## CdHg2S3 [Imm2]
HISS results
theoretical smallest direct gap: 1.330 eV

## YIrZn [P31m], neutral Y-on-Ir antisite (next to 3 Y and 6 Zn), 27-atom cell
r2SCAN results
DOS within ~0.4 eV of EF: 0.566 states/eV per atom